Computed values

We ran derived from HSE06, and from the study of doping limits (r2SCAN, against HSE06's band edges) on Mg8 N6 Zn1 (P6₃/mcm) and found that its span between the two doping limits is 2.33 eV.
We ran derived from HSE06, and from the study of doping limits (r2SCAN+rVV10, against HSE06's band edges) on Nd2 Pd1 Te3 (Pnma) and found that its span between the two doping limits is 1.83 eV.
We ran derived from HSE06, and from the study of doping limits (r2SCAN, against HSE06's band edges) on Li1 P1 Sr1 (P6₃/mmc) and found that its span between the two doping limits is 2.46 eV.
We ran derived from HSE06, and from the study of doping limits (r2SCAN+rVV10, against HSE06's band edges) on GeSeS (P21/c) and found that its span between the two doping limits is 3.14 eV.
When MgGa2Te4 (I-4) is calculated with derived from HSE06, and from the study of doping limits (r2SCAN, against HSE06's band edges), the span between the two doping limits is 0.91 eV.
We ran derived from HSE06, and from the study of doping limits (r2SCAN+rVV10, against HSE06's band edges) on Ba1 Er2 Te4 (Pnma) and found that its span between the two doping limits is 2.90 eV.
We ran derived from HSE06, and from the study of doping limits (r2SCAN+rVV10, against HSE06's band edges) on Cu2 Ge1 Mg1 Te4 (I-42m) and found that its span between the two doping limits is 0.47 eV.
When BaMg5As4 (P-3m1) is calculated with derived from HSE06, and from the study of doping limits (r2SCAN, against HSE06's band edges), the span between the two doping limits is 1.88 eV.
When CdZn4Te5 (I-4) is calculated with derived from HSE06, and from the study of doping limits (r2SCAN+rVV10, against HSE06's band edges), the span between the two doping limits is 2.31 eV.
When CdGeN₂ (cadmium germanium nitride) (Pna2₁) is calculated with derived from HSE06, and from the study of doping limits (r2SCAN, against HSE06's band edges), the span between the two doping limits is 1.95 eV.
We ran derived from HSE06, and from the study of doping limits (r2SCAN+rVV10, against HSE06's band edges) on Cu2 Hg1 In2 S5 (Cm) and found that its span between the two doping limits is 0.48 eV.
When In1 O6 Y3 (R-3) is calculated with derived from HSE06, and from the study of doping limits (r2SCAN, against HSE06's band edges), the span between the two doping limits is 3.67 eV.
We ran derived from HSE06, and from the study of doping limits (r2SCAN+rVV10, against HSE06's band edges) on Cd1 Mg2 Te3 (Cc) and found that its span between the two doping limits is 2.30 eV.
We ran derived from HSE06, and from the study of doping limits (r2SCAN, against HSE06's band edges) on CuPt-ordered InGaP2 (R3m) and found that its span between the two doping limits is 2.49 eV.
When Cu2BeSiTe4 (I-42m) is calculated with derived from HSE06, and from the study of doping limits (r2SCAN, against HSE06's band edges), the span between the two doping limits is 0.37 eV.
We ran derived from HSE06, and from the study of doping limits (r2SCAN, against HSE06's band edges) on Al2GeTe (I-42d) and found that its span between the two doping limits is 1.15 eV.
We ran derived from HSE06, and from the study of doping limits (r2SCAN, against HSE06's band edges) on half-Heusler TiPtGe (F-43m) and found that its span between the two doping limits is 1.92 eV.
We ran derived from HSE06, and from the study of doping limits (r2SCAN+rVV10, against HSE06's band edges) on Hg3 In2 Se6 (R3) and found that its span between the two doping limits is 0.44 eV.
We ran derived from HSE06, and from the study of doping limits (r2SCAN, against HSE06's band edges) on γ-manganese tetraphosphide and found that its span between the two doping limits is 2.52 eV.
We ran derived from HSE06, and from the study of doping limits (r2SCAN, against HSE06's band edges) on Mg1 O2 Zn1 (Pna2₁) and found that its span between the two doping limits is 4.77 eV.
When alpha-strontium metatantalate is calculated with derived from HSE06, and from the study of doping limits (r2SCAN, against HSE06's band edges), the span between the two doping limits is 3.72 eV.
When Cu2SnSeS2 (Cmc21) is calculated with derived from HSE06, and from the study of doping limits (r2SCAN, against HSE06's band edges), the span between the two doping limits is 1.26 eV.
We ran derived from HSE06, and from the study of doping limits (r2SCAN, against HSE06's band edges) on B1 Ca3 N3 (P4/mmm) and found that its span between the two doping limits is 2.19 eV.
We ran derived from HSE06, and from the study of doping limits (r2SCAN, against HSE06's band edges) on SrGeSe2 (Pmc21) and found that its span between the two doping limits is 1.30 eV.
When defect chalcopyrite CdAl₂Te₄ is calculated with derived from HSE06, and from the study of doping limits (r2SCAN+rVV10, against HSE06's band edges), the span between the two doping limits is 1.57 eV.
We ran derived from HSE06, and from the study of doping limits (r2SCAN, against HSE06's band edges) on Ga2SiTe (I-42d) and found that its span between the two doping limits is 0.89 eV.
We ran derived from HSE06, and from the study of doping limits (r2SCAN, against HSE06's band edges) on As1 O1 Y1 Zn1 (P4/nmm) and found that its span between the two doping limits is 1.47 eV.
When Al1 Cd1 Cu1 S3 (C222) is calculated with derived from HSE06, and from the study of doping limits (r2SCAN, against HSE06's band edges), the span between the two doping limits is 1.33 eV.
We ran derived from HSE06, and from the study of doping limits (r2SCAN, against HSE06's band edges) on Zn2SnO4 (P4322) and found that its span between the two doping limits is 2.30 eV.
When As1 Sb3 Sn2 Zn2 (C2) is calculated with derived from HSE06, and from the study of doping limits (r2SCAN+rVV10, against HSE06's band edges), the span between the two doping limits is 0.97 eV.
We ran derived from HSE06, and from the study of doping limits (r2SCAN, against HSE06's band edges) on In3 S6 Sc1 (I4₁/amd) and found that its span between the two doping limits is 1.20 eV.
We ran derived from HSE06, and from the study of doping limits (r2SCAN, against HSE06's band edges) on Ba1 Ge3 O4 (P-62c) and found that its span between the two doping limits is 1.18 eV.